Simulation summary

| Crystal | Space group | Method | Result |
|---|---|---|---|
| triclinic Fe$_3$Cr$_2$VP$_6$O$_{24}$ | #1 | r2SCAN+U | average Bader charge of Fe 2.04 e; average Bader charge of Cr 2.00 e; average Bader charge of V 2.07 e; average Bader charge of P 3.90 e; average Bader charge of O -1.48 e |
| monoclinic CrWY$_2$C$_3$ | #8 | DFT-r2SCAN | tungsten electric field gradient (V$_{zz}$) -13.1 ×10²¹ V/m²; EFG asymmetry (W) 0.21; chromium electric field gradient (V$_{zz}$) -1.47 ×10²¹ V/m²; EFG asymmetry (Cr) 0.45; magnitude of the Cr quadrupole coupling constant 5.32 MHz; Cr NQR frequency ν$_{NQR}$ (highest line) 2.75 MHz |
| monoclinic In$_2$Ag$_5$F$_{12}$ | #12 | DFT-r2SCAN | magnetization M 0.00 Bohr magnetons per atom |
| monoclinic AgSr$_2$Si$_2$ | #12 | DFT-r2SCAN | closest Si–Si contact distance 2.32 angstrom; shortest Ag–Si bond length 2.62 angstrom; shortest Sr–Si bond length 3.21 angstrom; shortest Sr–Ag bond length 3.26 angstrom |
| 6H hexagonal perovskite cesium nickel trifluoride | - | r2SCAN+U | ab-plane hole mass 10 m_e; m$_h$* (∥ c) 37 m_e |
| monoclinic TiZr$_3$F$_{15}$ | #15 | r2SCAN+U | electron effective mass along an axis tilted 11 degrees from [10$\bar{1}$] 6.7 m_e; electron effective mass along an axis tilted 4 degrees from [101] 13 m_e; electron effective mass along b 14 m_e |
| orthorhombic Bi$_2$ScSr$_2$ | #72 | r2SCAN+rVV10 | calculated band gap E$_g$ 0.25 eV |
| rhombohedral Zn$_{17}$Ho$_2$ | #166 | DFT-r2SCAN | modulus of rigidity 63.8 GPa; modulus of elasticity in tension 157 GPa; Poisson's ratio σ 0.23; theoretical density 8.22 g/cm^3; bulk modulus of elasticity 97.0 GPa; elastic anisotropy index Aᵁ 0.03 |